{"formula": "MoSTe on WSe2", "xc": "r2SCAN+rVV10", "adhesion energy [meV/Å^2]": 17.9, "d_int [angstrom]": 3.74, "interface dipole (ID) [eV]": -0.0718}
{"formula": "bilayer with MoTeS on top of Mo0.5W0.5Te2", "xc": "r2SCAN+rVV10", "adhesion energy [meV/Å^2]": 18.0, "d_int [angstrom]": 3.56, "interface dipole (ID) [eV]": 0.221}
{"formula": "bilayer with ZrS2 on top of SiH", "xc": "r2SCAN+rVV10", "remark": "unreliable, as it has next to no gap", "adhesion energy [meV/Å^2]": 8.66, "d_int [angstrom]": 2.66, "interface dipole (ID) [eV]": 0.0407}
{"formula": "bilayer with PtTeS on top of Mo0.5W0.5Se2", "xc": "r2SCAN+rVV10", "remark": "unreliable, as it has next to no gap", "adhesion energy [meV/Å^2]": 16.5, "d_int [angstrom]": 3.34, "interface dipole (ID) [eV]": 0.239}
{"formula": "bilayer with WTe2 on top of HfS2", "xc": "r2SCAN+rVV10", "remark": "unreliable, as it has next to no gap", "adhesion energy [meV/Å^2]": 15.9, "d_int [angstrom]": 3.60, "interface dipole (ID) [eV]": -0.190}
{"formula": "bilayer with MoO3 on top of HfNCl", "xc": "r2SCAN+rVV10", "remark": "unreliable, as it has next to no gap", "adhesion energy [meV/Å^2]": 9.23, "d_int [angstrom]": 2.92, "interface dipole (ID) [eV]": 0.0120}
{"formula": "bilayer with WSTe on top of GaS", "xc": "r2SCAN+rVV10", "adhesion energy [meV/Å^2]": 15.1, "d_int [angstrom]": 3.71, "interface dipole (ID) [eV]": -0.0122}
{"formula": "HfS2 on phosphorene", "xc": "r2SCAN+rVV10", "adhesion energy [meV/Å^2]": 16.4, "d_int [angstrom]": 3.40, "interface dipole (ID) [eV]": 0.0823}
{"formula": "MoO3 on Cu2WS4", "xc": "r2SCAN+rVV10", "remark": "unreliable, as it has next to no gap", "adhesion energy [meV/Å^2]": 9.79, "d_int [angstrom]": 2.99, "interface dipole (ID) [eV]": 1.22}
{"formula": "bilayer with HfSe2 on top of Mo0.25W0.75Te2", "xc": "r2SCAN+rVV10", "remark": "unreliable, as it has next to no gap", "adhesion energy [meV/Å^2]": 15.6, "d_int [angstrom]": 3.65, "interface dipole (ID) [eV]": 0.137}
{"formula": "bilayer with ZrSe2 on top of SiH", "xc": "r2SCAN+rVV10", "adhesion energy [meV/Å^2]": 8.71, "d_int [angstrom]": 2.71, "interface dipole (ID) [eV]": 0.0416}
{"formula": "bilayer with In2Se3-tet on top of SiH", "xc": "r2SCAN+rVV10", "adhesion energy [meV/Å^2]": 7.97, "d_int [angstrom]": 2.78, "interface dipole (ID) [eV]": -0.00312}